Calculated properties

formula  space group  theory  cohesive energy by AFQMC [eV per atom]  share of the cohesive energy that comes from correlation [%]  lab value
GeTeSe  No. 24  AFQMC on cohesion (with the RPA's size correction)  3.16  56  -
CuBS2  I-42d  AFQMC on cohesion (with the RPA's size correction)  4.43  44  -
TlCl  Fm-3m  AFQMC on cohesion (with the RPA's size correction)  3.02  38  TlCl (Pm-3m): cohesive energy = 2.6 eV per atom
α-Li<sub>3</sub>N  -  AFQMC on cohesion (with the RPA's size correction)  2.88  48  -
Li<sub>2</sub>BeO<sub>2</sub>  No. 72  AFQMC on cohesion (with the RPA's size correction)  4.86  29  -
SrMg<sub>2</sub>(PO<sub>4</sub>)<sub>2</sub>  No. 147  AFQMC on cohesion (with the RPA's size correction)  5.56  32  -
Sr<sub>2</sub>NI  No. 166  AFQMC on cohesion (with the RPA's size correction)  3.68  45  -
ordered NaGa<sub>0.5</sub>Al<sub>0.5</sub>C  No. 115  AFQMC on cohesion (with the RPA's size correction)  3.68  43  -
BaCuSF  No. 129  AFQMC on cohesion (with the RPA's size correction)  4.61  34  -